Calculated properties

monoclinic HfO2 (P21/c), Lu on Hf's site next to W on Hf's site / HSE06 / total spin moment for q = +1: 0 μ_B / total spin moment for q = 0: 1 μ_B / total spin moment for q = -1: 2 μ_B / total spin moment for q = -2: 3 μ_B